| Compound | Symmetry | System | Theory | Remark | Net moment [μB per atom] | experiment |
|---|---|---|---|---|---|---|
| SrSn2NiF8 | P2/m | on the lattice of SrCo2NiF8 | HSE06 | - | 0.2 | - |
| tetragonal MnFe$_5$Ga$_2$ | No. 139 | - | r²SCAN-L | - | 1.6 | - |
| tetragonal Sr$_2$Mn$_3$Sb$_2$O$_2$ | No. 139 | ferromagnetic | r²SCAN | - | 1.5 | - |
| orthorhombic PdNi$_2$CoIn$_2$ | No. 65 | - | vdW-DF-C09 | - | 0.4 | - |
| trigonal TiMoReS$_6$ | No. 156 | pressure: 1 GPa | HSE06 | - | 0.1 | - |
| GdSc2ZnN | P4/mmm | at 10 GPa | LDA (VWN) | - | 1.5 | - |
| rhombohedral ScInGaNiO$_6$ | No. 146 | - | LDA | - | 0.1 | - |
| trigonal Ta$_2$CrGe$_3$C$_6$ | No. 156 | with the lattice vectors of Ta$_2$TiGe$_3$C$_6$ | LDA | - | 0.2 | - |
| tetragonal Zn$_7$CuO$_8$ | No. 123 | +2% (110) biaxial strain | WC | - | 0.0 | - |
| tetragonal Hf$_3$VRh$_4$ | No. 139 | - | r²SCAN | - | 0.4 | - |
| tetragonal BaYFeNiO$_5$ | No. 99 | - | r²SCAN | - | 0.7 | - |
| Fe6GaSi | P-6m2 | - | N12 | - | 1.5 | - |
| TaRuCoGa | F-43m | +2% biaxial strain in the (111) plane, other dimensions held | r²SCAN | - | 0.3 | - |
| Ni₂CoAgIn₂ intermetallic | Amm2 | on the lattice of Ni2AuAgIn2 | BEEF-vdW | - | 0.4 | - |
| Mn2Cl2BrI | Cm | spins parallel | rev-vdW-DF2 | - | 1.7 | - |
| tetragonal MnFe$_3$ | No. 123 | - | LDA | - | 1.7 | - |
| trigonal PtCoNi | No. 156 | - | LDA | - | 0.9 | - |
| tetragonal Mn$_2$CoNi$_9$ | No. 123 | - | GGA-PBEsol | - | 1.1 | - |
| orthorhombic UGa | No. 65 | initial space group Cmmm | LDA | doubtful | 0.1 | - |
| rhombohedral NiPbF$_6$ | No. 148 | - | optB88-vdW | - | 0.3 | - |
| orthorhombic Mn$_2$N | No. 60 | AFM stacking of FM (100) layers | optPBE-vdW | - | 0.0 | - |
| tetragonal UCo$_2$Ge$_2$ | No. 139 | biaxially strained by +2.4% in the (001) plane, cell otherwise fixed | PBEsol+SOC | doubtful: the cells may be in different spin or electronic states, so their differences needn't come from the stated change | 0.3 | - |
| trigonal LaIrSbO$_6$ | No. 149 | biaxially strained by -4.5% in the (0001) plane, cell otherwise fixed | LDA (VWN) | - | 0.1 | - |
| tetragonal TiAlCo$_2$ | No. 123 | - | GGA-PBEsol | - | 0.2 | TiAlCo2 (L2_1, Fm-3m): saturation moment per atom = 0.175 μB |
| Co6BSnPb | F-43m | - | r²SCAN | - | 0.8 | - |
| tetragonal Ta$_2$VPd$_9$ | No. 123 | - | MVS | - | 0.3 | - |
| UCu2Ge2 | I4/mmm | - | GGA-PBEsol | - | 0.5 | saturation moment per atom = 0.176 μB |
| trigonal Ba$_2$CoZnO$_2$S$_2$ | No. 156 | - | GGA-PBEsol | - | 0.4 | - |
| cubic TiMnFePt | No. 216 | +1.5% (001) biaxial strain | GGA-PBEsol | - | 1.2 | - |
| tetragonal MgRh$_4$CoGa$_2$ | No. 123 | shear strain of +1.2% between the [001] and [110] directions | LDA | - | 0.4 | - |
| tetragonal Gd$_2$AgZn | No. 123 | -2% (001) biaxial strain | PBEsol+U | - | 3.7 | - |
| Co2CuAl3 | P3m1 | - | v2-sregTM | - | 0.5 | - |